{"compound": "Zr2NbSi2", "space_group": "P4/mbm", "method": "r²SCAN", "plasma frequency [eV]": 3.62, "rms Fermi velocity [×10⁵ m/s]": 5.02, "resistivity times mean free path [×10⁻¹⁶ Ω m²]": 19.3, "lowest plasma frequency [eV]": 3.33, "highest plasma frequency [eV]": 3.75, "resistivity times mean free path along best axis [×10⁻¹⁶ Ω m²]": 18.2}
{"compound": "Zn2Pd9Nb", "space_group": "P4/mmm, no. 123", "method": "r²SCAN", "plasma frequency [eV]": 3.72, "rms Fermi velocity [×10⁵ m/s]": 3.44, "resistivity times mean free path [×10⁻¹⁶ Ω m²]": 14.3, "lowest plasma frequency [eV]": 2.54, "highest plasma frequency [eV]": 4.19, "resistivity times mean free path along best axis [×10⁻¹⁶ Ω m²]": 12.2}